DFT results

1. a vacancy of Pt beside an adatom of H in free-standing monolayer 1T-PtSe2: dielectric-dependent range-separated hybrid r2SCAN stable charge state at midgap Fermi level 0.00 e, maximum stable defect charge q_max 1 e, minimum stable charge state -1 e
2. Zr substituting for Mo next to O substituting for S in free-standing single-layer 2H-MoS2: rev-vdW-DF2 stable charge state at midgap Fermi level -1 e
3. Nb adatom on a freestanding 2H-WS2 monolayer: rev-vdW-DF2 stable charge state at midgap Fermi level 0.00 e
4. phosphorus occupying one selenium site in a single layer of 2H-WSe2 in vacuum with both in-plane lattice constants expanded by 2%: rev-vdW-DF2 stable charge state at midgap Fermi level -1 e